First-principles data

Task: estimate the r2SCAN ΔSCF on r2SCAN+rVV10 geometries result for a Cl atom (bonded to 3 Mo of the surface; one of 3 alike) of reacted NbCl5 (split into Cl2Nb (on Mo) and 3 × Cl (on Mo)) on uncovered (110) face of molybdenum (adsorbate coverage of 0.89 per nm²) (remark: its lab check passed, but had no case like this; other products may be lower).
Answer: BE(Cl 2p3/2) relative to the Fermi edge with single-line experimental calibration 199.40 eV

Task: estimate the r2SCAN + Landauer transport result for H solute at the Σ19(331)[1-10] STGB in fcc Cu (interstitial, 3.59 solute atoms/nm²) (remark: this method missed its lab check on pure metals' clean boundaries; may not be converged).
Answer: additional specific resistance due to the solute 0.088 fΩ m², areal resistance 0.342 fΩ m², mean electron reflection probability 28.4 % and Landauer conductance per unit cross-sectional area 0.8290 ×10¹⁵ S/m²

Q: What does transition-state theory on r2SCAN on r2SCAN+rVV10 geometries give for one H2 molecule in amorphous-phase HfAl2O5 (remark: not checked against measurements; a learned potential made the glass; for the intact gas, which may also react with the glass; may be too low, as a cell with no path isn't counted; uncertain by an order of magnitude or more; a real film may be far more permeable; in some cells one of the path's saddles is unconfirmed, so the barrier may be too low)?
A: The log10 P (P in mol m⁻¹ s⁻¹ Pa⁻¹, dilute gas, 25 °C, median of 4 cells) is -45.5, the log10 P (P in mol m⁻¹ s⁻¹ Pa⁻¹, dilute gas, 200 °C, median of 4 cells) is -33.7 and the log10 P (P in mol m⁻¹ s⁻¹ Pa⁻¹, dilute gas, 400 °C, median of 4 cells) is -27.7.

Q: What does PBEsol with a finer k-mesh on r2SCAN+rVV10 geometries give for a shorted capacitor of wurtzite Zn0.67Mg0.33O (0001) between Mo(110) electrodes (8 cation planes thick, ordered alloy with zigzag chains of the rarer cation, bcc Mo strained to fit the film, single domain) (remark: the same calculation in HSE06 missed its lab check; the electrode is strained by up to 5.3%; an interface reacted; carriers spilled into the film in r2SCAN+rVV10, so barriers and fields reflect a pinned band edge, not the interface)?
A: The electron barrier height for polarization directed away from the interface is -0.73 eV, the electron barrier Φe at the interface with positive bound polarization charge is -0.20 eV, the hole barrier height for polarization directed away from the interface is 2.35 eV and the hole SBH at the interface on the head side of the polarization vector is 1.81 eV.

Task: estimate the rev-vdW-DF2 result for an ordered monolayer of the amine C18H39N (R-NH2 → RNH2*, R = octadecyl) on pristine α-Al2O3(1-102) (molecules packed at 4.11 per nm², 1 to a cell) (remark: this kind of calculation missed its lab check; such tilts were far too large).
Answer: chain tilt angle from the surface normal 46 degrees

Q: What does one-shot HSE06 on r2SCAN+rVV10 orbitals and geometries give for a free-standing (001) slab of polar orthorhombic (Pca21) Hf0.5Zr0.5O2 with 6 cation layers (polar axis ∥ c, Hf–Zr alternating planes, 1×2 cell, 2(OH⁻ on +P face + H⁺ on −P face), 1 Zn on Hf and 1 V_O per 53 Å² cell, dopants away from both surfaces in the middle layers) (remark: not checked against measurements; the doped film is only metastable; sensitive to the arrangement of H; the k-mesh can miss a band edge)?
A: The ionisation energy of the positively polarised face is 7.18 eV, the ionization potential (IP) of the negative polar face is 6.55 eV, the electron affinity of the positive polar surface is 2.16 eV, the P− surface electron affinity is 1.54 eV and the calculated band gap (counting any surface states) is 5.01 eV.

Task: estimate the r2SCAN+rVV10 result for a free-standing (101)-cut membrane of rutile-structured GeO2 (P42/mnm) comprising 6 cationic layers (2×1 cell of area 46 Å², 2 O added to each side in a peroxo configuration) (remark: not checked against measurements; the k-mesh can miss a band edge).
Answer: Eea relative to the bulk conduction-band edge (mean of both sides) 6.62 eV

Task: estimate the r2SCAN+rVV10 result for tetragonal P42/nmc HfO2 with Ba and Mo substituting 3.12% and 3.12% of the cations, respectively (σ = 0, single SQS configuration, Hf30BaMoO64) (remark: the tetragonal cell is distorted, and is tetragonal only on average).
Answer: calculated density 10.174 g/cm3 and effective polar-mode frequency 191 cm^-1

Q: What does harmonic transition-state theory on RPBE//rev-vdW-DF2 give for the reaction Mo(N(CH3)2)4(NH3)* → Mo(N(CH3)2)3(NH3)* + N(CH3)2* on Mo/N-terminated β-Mo2N(001) (remark: only an estimate, as no saddle converged)?
A: The 200 °C forward rate constant, log10(k/s⁻¹) is 10.5, the 300 °C forward rate constant, log10(k/s⁻¹) is 10.9, the 400 °C forward rate constant, log10(k/s⁻¹) is 11.2 and the log10 kb (s⁻¹ per site, unit coverages) at 300 °C is -2.0.

Task: estimate the PBEsol on r2SCAN geometries result for an extra Sn atom in amorphous HfO2 (mean over cells' lowest sites) (remark: not checked against measurements; a learned potential made the glass).
Answer: (+4/+2) defect level above the top of the valence band 1.21 eV and (+2/0) defect level above the top of the valence band 2.75 eV

Q: What does r2SCAN+rVV10 give for the ligand transfer F* + GeCl4 → Cl* + GeFCl3, which hands Cl to the added Al atom (originally bonded to 5 F) on defective α-AlF3(01-12) surface with one AlF3 added as an ad-unit (1.92 nm^2 surface supercell) (remark: not checked against measurements)?
A: The binding energy of the reactant on the surface before reaction (negative if bound) is -0.72 eV, the ΔE_rxn (separated reactants → adsorbed products, before desorption) is 0.26 eV and the reaction energy from the separated reactants to the separated products, in the surface's lowest form found is 0.39 eV.

Task: estimate the G0W0@ωB97X-D3(BJ)//ωB97X-D3(BJ) result for gaseous Hf(OMe)4(thf) (name: tetramethoxo(tetrahydrofuran)hafnium) (remark: not checked against measurements).
Answer: negative of the energy of occupied level 25 relative to vacuum, counted from the highest, degenerate levels grouped 32.5 eV

Task: estimate the HSE06 on r2SCAN geometries result for a Zn atom (bonded to 4 O; 2.93 Å from the defect) at interstitial H (charge +1; as a hydroxyl; nearest metals Zn at 2.4 Å, Zn at 2.4 Å, Zn at 2.5 Å, Zn at 2.6 Å and In at 2.8 Å) in a-InZnO (In:Zn = 1:2) (remark: such values missed their lab check; a learned potential made the glass).
Answer: C_Q (e²qQ/h) of ⁶⁷Zn -25.0 MHz

Task: estimate the r2SCAN+rVV10 result for an MFM capacitor at 0 V (ferroelectric: tetragonal P4mm BaTiO3 (001), both electrodes: Pt (001)) (17 cation planes thick, ending in BaO, fcc Pt strained to fit the film, abrupt single-domain model, with Sr in place of all the outermost cations at its top interface, polarized toward the top interface, at the interface that the polarization points away from) (remark: not checked against measurements).
Answer: areal number density of film O to electrode Pt contacts 6.4 per nm², minimum distance between O in the film and Pt in the electrode 2.11 Å, mean contact distance d(O_film–Pt_electrode) 2.11 Å, areal number density of film Ba to electrode Pt contacts 31.8 per nm², minimum distance between Ba in the film and Pt in the electrode 2.88 Å and mean contact distance d(Ba_film–Pt_electrode) 3.54 Å

Task: estimate the HISS result for the Ti–H complex (Ti_Hf–H_i) in monoclinic HfO2 (spin state with total moment 1 μB for defect charge -2 and 2 μB for defect charge -3) (remark: the pair isn't bound at some charges; such values missed their lab check).
Answer: vertical photoionisation energy for electron release from charge state -3 1.63 eV

Q: What does ωB97M-V/SMD//B3LYP-D4 give for the aqueous cleavage of the Si-O bond of SiF-O at a corner of the prism Si6O9, on the edge between its two triangles, whose other corners bear H (a cluster model of SiO2) by acid hydrolysis with H3O⁺ (explicit solvation by 3 further H2O, 1 mol dm⁻³ etchant, by an associative mechanism) (remark: this method missed its lab check; a structure keeps a stray imaginary mode; probably too high, as the hydronium must stay beside the bond)?
A: The largest free energy barrier at 25 °C measured from the reactants or any preceding minimum is 101.9 kJ/mol, the log₁₀(k_TST/s⁻¹) per bond (25 °C, [etchant] = 1 M) is -5.1 and the log_10 of the per-bond second-order Eyring rate constant (M⁻¹ s⁻¹) at 25 °C in the dilute limit is -5.1.

Q: What does rev-vdW-DF2 give for the band of the Ge-H stretch of GeH bonded to three Ge (4 modes per cell) at the reacting site after the step Ge-H* + Hf(NMe2)4 → Ge-Hf(NMe2)3* + HNMe2 on H-terminated Ge(111) (one H per surface Ge atom) (supercell cross-section 1.2 nm²) (remark: the product may have lower forms)?
A: The intensity-weighted centroid of the harmonic frequencies is 1931 cm^-1.

Task: estimate the RPBE result for RuAl(110)/α-quartz SiO2(0001) CSL heterointerface (O-terminated SiO2) with interstitial F (area per solute 1.26 nm², supercell with 10:6 surface cells, rotation angle 0°, in-plane strains in SiO2 of 1.1% and -1%) (remark: the same calculation in r2SCAN missed its lab check; an idealized interface, with no sites tried inside the SiO2; the partner has distorted; the host has moments that may be an artifact; the interface was relaxed in a higher electronic state; the conductor would break within itself first; the fracture surfaces are metastable; the bare oxygen-rich face may have a lower form).
Answer: Rice-Wang change in cleavage work per impurity atom (negative when embrittling), impurity left on the RuAl side of the cleaved interface -1.09 eV

Task: estimate the HSE06-D3(BJ)//r2SCAN+rVV10 result for the reaction ZrBr* + F* + SiBr4(g) → ZrBr2* + SiFBr3(g) at a top Zr atom (originally bonded to 6 F; already out on the surface, 6.4 Å from its lattice site) on fluorinated monoclinic ZrO2(-111), with 18.0 F per nm² (in a rebuilt form of the surface, 1.33 nm² cell) (remark: not checked against measurements; the surface has many rebuilt forms, and lower ones may exist; the surface is metastable, as it has a lower form).
Answer: reaction energy of ligand uptake -0.29 eV

Q: What does r2SCAN+rVV10 give for the band of the symmetric N-C stretch of CH3 bonded to N (mixed with the motion of the slab's own bonds; 4 modes per cell) at the reacting site after the step C-H* + Hf(NMe2)4 → C-Hf(NMe2)3* + HNMe2 on hydrogen-terminated diamond (111) surface with one H on each surface C (supercell cross-section 0.9 nm²) (remark: the product may have lower forms; less sure, as it couples to atoms that were held)?
A: The band composition (share of the assigned motion) is 56 %.

Q: What does ωB97M-V/SMD//B3LYP-D4 give for the aqueous cleavage of the Si-O bond of Si(OSiH3)3-OH (a cluster model of SiO2) by water (helped by ethylenediamine) (3 further explicit waters, etchant at 1 mol/L, an alternative to the lowest path found, associative path) (remark: this method missed its lab check)?
A: The largest free energy barrier at 25 °C measured from the reactants or any preceding minimum is 55.6 kJ/mol.

Q: What does r2SCAN give for a Rh-for-Ca substitution in CaF2 in Fm-3m, #225?
A: The rhodium Bader net charge at a total defect charge of +3 is 2.20 e, the rhodium Bader net charge at a total defect charge of +2 is 2.02 e, the rhodium Bader net charge at a total defect charge of +1 is 1.69 e, the rhodium Bader net charge at a total defect charge of 0 is 1.42 e, the rhodium Bader net charge at a total defect charge of -1 is 0.79 e and the rhodium Bader net charge at a total defect charge of -2 is 0.10 e.

Q: What does RPBE on r2SCAN geometries give for vacancy-mediated migration of Be in TaC in Fm-3m, #225 (on the Ta sublattice, in a pair with one Ta vacancy) (remark: not checked against measurements; the lowest pair isn't fully relaxed; activation energies built on it missed their lab check)?
A: The activation energy for migration in three dimensions is 3.96 eV and the energy of the highest solute–vacancy exchange transition state above the lowest-energy solute–vacancy pair is 3.96 eV.

Q: What does r2SCAN give for an O atom (bonded to 2 In and 1 Ga; 2.93 Å from the defect) at an O vacancy holding one H (charge -1; as H on metal; the missing O was bonded to 2 In and 1 Ga; nearest metals Ga at 1.5 Å, In at 2.0 Å, In at 2.6 Å, In at 3.2 Å and Ga at 3.2 Å) in a-InGaO (In:Ga = 2:1) (remark: not checked against measurements; a learned potential made the glass; it may ionize in a larger cell; metals trap two of the electrons, and in HSE06 such forms are almost never as stable as charge +1; without the cell's charged background, about 0.2 eV higher per unit of positive charge; with the core hole its sign may differ)?
A: The initial-state O 1s core-level shift (CLS) from the mean O binding energy in the defect-free film is -0.48 eV and the initial-state ΔBE(O 1s) vs. the same atom without the defect is -0.13 eV.

Task: estimate the rev-vdW-DF2 result for the band of the antisymmetric deformation of CH3 bonded to N (mixed with the antisymmetric deformation of CH3 bonded to Si; 4 modes per cell) at the reacting site after the step SiMe3(NMe2) → SiMe3* + NMe2* on adsorbate-free MgO(100) (supercell cross-section 1.4 nm²) (remark: such values missed their lab check in r2SCAN+rVV10; the product may have lower forms).
Answer: intensity-weighted centroid of the harmonic frequencies 1446 cm^-1

Q: What does r2SCAN+rVV10 give for the band of the umbrella of CH3 bonded to N (mixed with the antisymmetric deformation of CH3 bonded to Si; 2 modes per cell) at the reacting site before the step O-H* + O-SiMe2(NMe2)* → (O)2SiMe2* + HNMe2 (earlier: SiMe2(NMe2)2 binds at O-H and loses NMe2 as HNMe2) on amorphous InGaZnO4 with 6.9 OH per nm² (1.2 nm² cell) (remark: such values missed their lab check in r2SCAN+rVV10; one small patch, and a learned potential made the glass)?
A: The intensity-weighted centroid of the harmonic frequencies is 1438 cm^-1 and the harmonic band position after H → D exchange is 1078 cm^-1.

Task: estimate the HSE06 on r2SCAN geometries result for a Ga atom (bonded to 5 O; 3.32 Å from the defect) at an O vacancy (charge +2; the missing O was bonded to 1 In, 2 Ga and 1 Zn; nearest metals In at 2.4 Å, Ga at 2.5 Å, Zn at 2.7 Å, Ga at 2.8 Å and Zn at 3.2 Å) in amorphous In-Ga-Zn oxide (In:Ga:Zn = 1:4:1) (remark: such values missed their lab check; a learned potential made the glass; includes a lasting rearrangement of the glass).
Answer: C_Q(⁷¹Ga) -13.6 MHz

Task: estimate the DD-r2SCAN result for the N–Se complex (N_Si–Se_Si) in diamond cubic Si (global-minimum configuration found for each charge state).
Answer: minimum principal component of the elastic dipole tensor for q = 0 (positive = expansive) -17.3 eV, second-largest principal component of the elastic dipole tensor for charge state 0 (positive if the defect expands the lattice) -17.3 eV and largest eigenvalue of the defect force-dipole tensor at charge 0 (positive when the defect expands the lattice) 1.6 eV

Task: estimate the HISS result for C on Si's site next to Ge on Si's site in alpha-quartz SiO2 in P3221 (net spin 0 μB at charge 0 and 1 μB at charge -1) (remark: one charge is never the lowest (negative U); such values missed their lab check).
Answer: vertical photoionisation energy for electron release from charge state -1 4.16 eV and vertical optical emission energy, defect to valence band, charge -1 before capture 4.81 eV

Task: estimate the rev-vdW-DF2 result for AlH(CH3)2 adsorbed on the F-precovered (9.8 nm⁻²), Al/Ir-terminated IrAl(110) surface (cell cross-section 1.02 nm^2) (remark: the surface itself rearranges; the layer rearranges into a higher form than its reference, and a lower one may exist; an adsorbed state may be short-lived; it may split as it lands; the layer has a lower arrangement that the search missed; the search may have missed a lower arrangement of the layer; may include a further rebuilding of the surface).
Answer: d(Al_ads–Ir_surf), shortest 2.73 Å, shortest bond between an Al atom of the adsorbate and an Al atom of the surface 2.89 Å, d(C_ads–Ir_surf), shortest 2.25 Å, d(H_ads–Ir_surf), shortest 1.64 Å, largest Al-C bond length inside the adsorbate 2.28 Å and r(Al–H) within the adsorbate 1.98 Å

Task: estimate the TASK on r2SCAN geometries result for Ta-doped InGaZnO4 (R3m, 11.1% of Zn sites substituted, 1.4×10²¹ cm⁻³) (ordered uncharged dopants of point symmetry m, crystal with separate gallium and zinc layers, r2SCAN-optimized lattice of the undoped material, spin-orbit effects ignored) (remark: not checked against measurements; another form is close in energy, and other methods may prefer it).
Answer: ΔEV on doping (host-core aligned) -0.209 eV, unfolded spectral weight of the valence band maximum 66 %, tantalum character of the valence band edge 0.4 %, VBM spin splitting (minority − majority) 0.004 eV, ΔE_CBM (doped minus undoped, host cores aligned) -0.155 eV and unfolded weight at the conduction band edge Ec 98 %

Task: estimate the r2SCAN+rVV10 result for a cluster of 3 antimony atoms on the ruthenium (0001) surface with a quarter monolayer of oxygen ordered (2×2) in hcp hollow sites (best structure from the search, no reaction with the substrate) (remark: this method missed its lab check; rests on an intact structure that is metastable against reacting with the surface; the slab's magnetism may be an artefact).
Answer: E_detach (one atom to an isolated adatom) 0.12 eV